DFT results

a C dangling bond (backed by three C, a C on a Si site of the top layer) near the interface of SiO2 on the polar faces of 4H-SiC (model 4), 0.9 Å into the 4H-SiC from interface 1, the Si face, (0001), of 4H-SiC against SiO2, total charge 0, reaction: C-H + H2O → C-OH + H2; r²SCAN (remark: one path at one site in one model; the products have a lower arrangement; not checked against measurements); energy of the final state relative to the neutral passivated site alone and H2O in the gas: 2.97 eV
SrPtIn4 (space group Cmcm), r2SCAN structure, axes a < c < b; r²SCAN+SOC + Boltzmann transport with a constant relaxation time (remark: the same calculation in r2SCAN missed its lab check on Hall coefficients for a constant mean free path; a component's sign depends on the scattering that is assumed); ordinary weak-field Hall coefficient at 295 K (negative if electron-like) (field along a): 0.885 ×10⁻¹⁰ m³/C; ordinary weak-field Hall coefficient at 295 K (negative if electron-like) (field along b): -0.095 ×10⁻¹⁰ m³/C; ordinary weak-field Hall coefficient at 295 K (negative if electron-like) (field along c): 2.03 ×10⁻¹⁰ m³/C; ordinary weak-field Hall coefficient at 295 K (negative if electron-like) (averaged over directions): 0.941 ×10⁻¹⁰ m³/C
aqueous equilibrium [Ce(H2O)9]⁴⁺ + H2PO4⁻ ⇌ [Ce(H2PO4)(H2O)8]³⁺ + H2O, ligand, in any protonation state: phosphate; PBE0-D3(BJ)/SMD//B3LYP-D4 with 12 explicit outer waters (remark: the same calculation in ωB97M-V/SMD missed its lab check; the method's mean absolute error on like measurements is 2.2 log units); log10 of the binding constant at 25 °C: 2.8
a-In-Zn-O (cation ratio In:Zn = 1:1), In atom (bonded to 5 O; 3.06 Å from the defect) at an O vacancy holding two H (charge 0; as two H on metals; the missing O was bonded to 2 In and 1 Zn; nearest metals Zn at 1.9 Å, In at 2.0 Å, In at 2.1 Å, In at 3.1 Å and In at 3.4 Å); r²SCAN (remark: not checked against measurements; a learned potential made the glass; includes a lasting rearrangement of the glass; with the core hole its sign may differ); initial-state In 1s binding-energy shift (relative to its element's mean in the defect-free film): 0.18 eV; initial-state In 1s binding-energy shift (relative to the same atom without the defect): -0.11 eV
gas-phase reaction VO(OiPr)3 + NH3 → VO(NH2)(OiPr)2 + iPrOH; ωB97M(2)//PBE0-D3(BJ) (remark: not checked against measurements); reaction enthalpy at 298 K: 62.0 kJ/mol
the reaction CH3C(O)2CHC(CH)O* + O* → CH3C(O)2CC(CH)O* + OH* on Ru(10-15); RPBE//rev-vdW-DF2 (remark: not checked against measurements); reaction energy (each species adsorbed separately): 0.20 eV
MnP-type nickel monosilicide, Al_{Ni}; RPBE (remark: not checked against measurements); relaxation volume: 7.5 Å³; slope of the formation energy with tensile biaxial strain in the (001) plane: -109 meV/%; slope of the formation energy with tensile strain under uniaxial stress along [100]: 2 meV/%
SiO2/Si(001) (model 3), O atom (bonded to 2 Si at 1.56 to 1.68 Å with an angle of 140°; 1.6 Å from the defect's centre; 2.9 Å into the amorphous SiO2 from the interface) at a Si dangling bond (backed by three O) (charge +1; 3.3 Å into the amorphous SiO2 from the interface) in a stack; HSE (remark: one small model of the interface); intrinsic-atomic-orbital (IAO) charge of O (ground state): -0.88 e
Ta (tantalum) (space group #229), free-standing (111) slab, 0.48 nm thick,, number of atomic layers N = 5; r²SCAN (remark: magnetic here, unlike the bulk, perhaps spuriously); relaxed interlayer spacing (layers 1 and 2 from the top): 0.789 Å; relaxed interlayer spacing (layers 2 and 3 from the top): 0.881 Å; relaxed interlayer spacing (layers 3 and 4 from the top): 0.881 Å
amorphous SiO2 slab terminated with OH at an areal density of 4.1 nm⁻², etch step (*O)3SiF + H2O(g) + H2O(g) → (*O)2SiF(OH) + *OH + H2O(g) (H2O breaking the Si-O back bond, with a second H2O as the proton's relay), at the Si atom initially bonded to one F (1.58 Å) and three O (1.60, 1.61, 1.63 Å), 1.61 Å bond cleaved, 1.45 nm² surface cell; HSE06-D3(BJ)//r²SCAN+rVV10 with a ωB97M-V cluster correction (remark: not checked against measurements; one patch of a glass that a learned potential made; one site of one small amorphous model; the reference surface relaxed to a lower form; the surface is metastable, as it has a lower form); co-adsorption energy of both molecules before reaction (negative if bound): -1.13 eV
interstitial molecular O2 in amorphous In-Ga-Zn-O with In:Ga:Zn of 2:1:3, site adjoining a void, optimized at q = 0 to O2 of spin multiplicity 3, one O with a 2.63 Å bond to In, the other with no M–O bond, εF at the CBM, chemical potential from O2 gas; HSE06 (relaxed in HSE06) (remark: a learned potential made the glass; not checked against measurements, and a related check on crystals missed; without dispersion; one site in one model); formation energy (charge 0): 1.86 eV; formation energy (charge -1): 1.11 eV; formation energy (charge -2): 0.45 eV
amorphous phase of In-Ga-Zn-O with 1:3:2 cation stoichiometry, O atom (bonded to 2 Ga and 1 Zn; 3.60 Å from the defect) at interstitial H (charge -1; as a hydroxyl; nearest metals Ga at 2.4 Å, Ga at 2.5 Å, Ga at 2.5 Å, Ga at 2.7 Å and In at 3.3 Å); r²SCAN (remark: such values missed their lab check; a learned potential made the glass; it may ionize in a larger cell; metals trap two of the electrons, and in HSE06 such forms are almost never as stable as charge +1); quadrupole coupling C_Q of ¹⁷O: 4.88 MHz; field-gradient asymmetry η: 0.13